First-principles data

## MgZrRhIn (space group F-43m, No. 216), neutral Mg-on-Zr antisite (Mg_Zr), 32-atom supercell, referenced to the pure elements
SCAN+rVV10 results
remark: doubtful: it includes the strain energy of another functional's geometry
formation energy E_f: 1.55 eV

## RuPt2Ni2Al5 (space group P4mm), neutral Pt vacancy (next to 8 Al, 1 Ni, 4 Pt and 1 Ru), 40-atom cell, from the pure elements
HSE06 results
remark: doubtful: it includes the strain energy of another functional's geometry
formation energy E_f: 2.24 eV

## MnAt2 (space group C2/m, No. 12), neutral Mn-on-At antisite (Mn_At), 36-atom cell, Mn-rich growth conditions
HSE06 results
remark: doubtful: it includes the strain energy of another functional's geometry
formation energy E_f: 3.28 eV

## FeIr6Pt (space group P4/mmm, No. 123), neutral missing Fe atom (V_Fe), 32-atom supercell, referenced to the pure elements
r2SCAN+rVV10 results
formation energy E_f: 2.74 eV

## Zr2ZnSi (space group Amm2, No. 38), neutral missing Zr atom (V_Zr) (next to 3 Si and 4 Zn), 28-atom supercell, referenced to the pure elements
LDA results
remark: doubtful: it includes the strain energy of another functional's geometry
formation energy E_f: 4.04 eV

## Ba2Pt6GaGe (space group R-3m, No. 166), neutral Ga-on-Pt antisite (Ga_Pt), 30-atom supercell, referenced to the pure elements
PBEsol results
formation energy E_f: 0.28 eV

## MgCu2O4 (space group Imma, No. 74), neutral interstitial Li (Li_i), 28-atom supercell, referenced to the pure elements
r2SCAN+rVV10 results
remark: doubtful: it includes the strain energy of another functional's geometry
formation energy E_f: -4.07 eV

## Tl5Br3I2 (space group C2/m, No. 12), neutral missing Tl atom (V_Tl) (next to 4 Br, 2 I and 1 Tl), 30-atom supercell, referenced to the pure elements
r²SCAN results
formation energy E_f: 2.13 eV

## Nb3Cr (space group Fm-3m, No. 225), neutral missing Nb atom (V_Nb) (next to 4 Cr and 4 Nb), 32-atom cell, Nb-rich growth conditions
r²SCAN results
formation energy E_f: 3.09 eV

## Hf2VS3Se3 (space group P1, No. 1), neutral S-on-Hf antisite (S_Hf) (next to 4 S and 2 Se), 36-atom supercell, referenced to the pure elements
rVV10 results
formation energy E_f: 5.14 eV

## MnPd14Ga (space group P4/mmm, No. 123), neutral Mn-on-Pd antisite (Mn_Pd) (site 3 of 5), 32-atom supercell, referenced to the pure elements
PBEsol results
formation energy E_f: -0.53 eV

## IrPdNi2Si2 (space group P4mm, No. 99), neutral Ni-on-Pd antisite (Ni_Pd), 24-atom supercell, referenced to the pure elements
r²SCAN results
formation energy E_f: 0.51 eV